Calculated properties

crystal; symmetry; case; method; remark; result
bare Cu(111); -; "surface Cu atom (bonded to 9 Cu, and to O of the adsorbate; level with the adsorbate-free surface's top heavy atom; one of 2 alike) beside intact adsorbed W(CO)6, coverage 1.14 per nm²"; r2SCAN on r2SCAN+rVV10 geometries; at best metastable, as a reacted form is lower; "Bader charge of Cu (ground state) 0.10 e; Bader charge of Cu (with the core hole, counting its charge) 0.60 e"
one Cu atom on free-standing monolayer 1T-PtSe2 with two Se vacancies, one in each face and as close as they can be; -; where it lands; r2SCAN+rVV10; -; "Bader charge of Cu 0.34 e; Hirshfeld moment of Cu 0.09 μB; net spin moment 1 μB; shortest Cu-Pt distance 2.44 Å"
cuprite (Cu2O); -; vacancy–Cl defect pair (V_O–Cl_O), charge +1, atom: Cu with 1 Cl at 2.28 Å and 3 Cu at 2.38 to 2.39 Å, 1.2 Å from the defect; r2SCAN; -; "Bader charge of Cu (ground state) 0.15 e; change in the Bader charge of Cu (from the perfect crystal) -0.40 e"
W; Im-3m; Cu on W's site at the top of the slip by 1/2[11-1] on (112); r2SCAN; -; "Bader charge of Cu (on the site nearest the fault plane) -0.37 e; distance from Cu to its nearest atom (on the site nearest the fault plane) 2.632 Å; Bader charge of Cu (far from the fault) -0.23 e; distance from Cu to its nearest atom (far from the fault) 2.749 Å; relaxation volume (far from the fault) -3.0 Å³"
one copper atom on free-standing monolayer 1H-MoS2 with oxygen in place of one sulfur of the upper face; -; adsorbed from above; r2SCAN+rVV10; -; "Bader charge of Cu 0.53 e; Hirshfeld moment of Cu 0.26 μB; net spin moment 1 μB; shortest Cu-O distance 2.06 Å; shortest Cu-S distance 2.25 Å; shortest Cu-Mo distance 2.69 Å"
added Cu atom in a-Ga2O3; -; q = +2, cell-to-cell mean; r2SCAN; a learned potential made the glass; "Bader charge of Cu (at the transition state of migration) 1.12 e; net spin moment (at the transition state of migration) 1 μB; distance from Cu to its nearest atom (at the transition state of migration) 1.87 Å; strain energy of the glass (at the transition state of migration) 3.23 eV"
Cu interstitial in hydrogenated amorphous silicon carbonitride (a-SiCN:H, 21 at.% H); -; charge state q = -1, lowest-energy site per supercell, averaged over supercells; r2SCAN; "the glass is a bond-switching model; the guest binds to a flaw of the glass in some cells"; "Bader charge of Cu 0.16 e; net spin moment 0 μB"
added Cu atom in a-La2O3; -; q = +1, cell-to-cell mean; r2SCAN; a learned potential made the glass; "Bader charge of Cu (at the transition state of migration) 0.61 e; net spin moment (at the transition state of migration) 0 μB; distance from Cu to its nearest atom (at the transition state of migration) 1.92 Å; strain energy of the glass (at the transition state of migration) 0.88 eV"